Calculated properties

At the r²SCAN level, C15 ytterbium dialuminide shows a net magnetization of 0.00 Bohr magnetons per atom. At the r²SCAN level, cubic FeN (iron mononitride) in #221 shows a net magnetization of 1.05 Bohr magnetons per atom. According to r²SCAN, orthorhombic Fe₂BaN₂ in #72 has a net magnetization of 0.00 Bohr magnetons per atom. At the r2SCAN+U+rVV10 level, monoclinic VPO₄·H₂O in #15 shows a net magnetization of 0.22 Bohr magnetons per atom. At the PBE level, orthorhombic PbZrF₆ (lead hexafluorozirconate) in #67 shows a net magnetization of 0.00 Bohr magnetons per atom. According to r²SCAN, tetragonal Sn₂ZnMnAs₄ in #82 has a net magnetization of 0.00 Bohr magnetons per atom. According to r²SCAN, monoclinic FeRb₂I₄ in #4 has a net magnetization of 0.00 Bohr magnetons per atom. At the r2SCAN+U+rVV10 level, triclinic ordered VBr₂.₅Cl₀.₅ in #1 shows a net magnetization of 0.00 Bohr magnetons per atom. At the r²SCAN level, monoclinic Lu₂Sr₃O₂F₈ in #12 shows a net magnetization of 0.00 Bohr magnetons per atom. According to r2SCAN+rVV10, tetragonal TlNaSe₂ in #122 has a net magnetization of 0.00 Bohr magnetons per atom. According to r²SCAN, monoclinic NpF₄ (neptunium(IV) fluoride) in #12 has a net magnetization of 0.00 Bohr magnetons per atom. According to PBE, monoclinic FeCa₂N₂ in #12 has a net magnetization of 0.00 Bohr magnetons per atom. According to r2SCAN+rVV10, trigonal Li₂SiH₄Cl₂ in #143 has a net magnetization of 0.00 Bohr magnetons per atom. At the r²SCAN level, Nb5Co9Ga3Ge2 in R3m (remark: the magnetic order is undecided) shows a net magnetization of 0.47 Bohr magnetons per atom. According to r2SCAN+D4, cubic Hg₃Se₂F₂ in #199 has a net magnetization of 0.00 Bohr magnetons per atom. According to PBE, monoclinic HB₃O₅ in #7 has a net magnetization of 0.00 Bohr magnetons per atom. According to r²SCAN, rhombohedral Tl₂CO₃ (dithallium carbonate) in #155 has a net magnetization of 0.00 Bohr magnetons per atom. According to PBE, rhombohedral BiLuBr₆ in #146 has a net magnetization of 0.00 Bohr magnetons per atom. According to r²SCAN, tetragonal BaGeF₄ in #129 has a net magnetization of 0.00 Bohr magnetons per atom. According to r2SCAN+rVV10, tetragonal ordered In₀.₅Al₀.₅Sb in #115 has a net magnetization of 0.00 Bohr magnetons per atom. At the r2SCAN+rVV10 level, BaSbAs in Cmcm shows a net magnetization of 0.00 Bohr magnetons per atom. According to r2SCAN+rVV10, BaSrCl4 in P-6 has a net magnetization of 0.00 Bohr magnetons per atom. According to PBE, orthorhombic Fe₄PrSi₂ in #65 (remark: 4f moments left out) has a net magnetization of 0.00 Bohr magnetons per atom. According to r²SCAN, LaGdCuO4 in Cmcm has a net magnetization of 0.00 Bohr magnetons per atom. At the HSE06 level, HgBF4 in C2/m shows a net magnetization of 0.00 Bohr magnetons per atom. According to r2SCAN+rVV10, monoclinic Os₃As₄Te₂ in #14 has a net magnetization of 0.00 Bohr magnetons per atom. At the r2SCAN+D3 level, cubic Br (elemental bromine) in #225 shows a net magnetization of 0.00 Bohr magnetons per atom. At the HSE06 level, orthorhombic NbCaF₇ in #74 shows a net magnetization of 0.00 Bohr magnetons per atom. At the r²SCAN level, orthorhombic AlGaCe₃Si₄ in #38 (remark: the magnetic order is undecided) shows a net magnetization of 0.11 Bohr magnetons per atom. At the r²SCAN level, rhombohedral V₂UN₂ in #166 shows a net magnetization of 0.25 Bohr magnetons per atom. At the r2SCAN+rVV10 level, NiAuO2 in P63/mmc shows a net magnetization of 0.25 Bohr magnetons per atom. According to r²SCAN, cubic Al₂IrTc in #225 has a net magnetization of 0.00 Bohr magnetons per atom.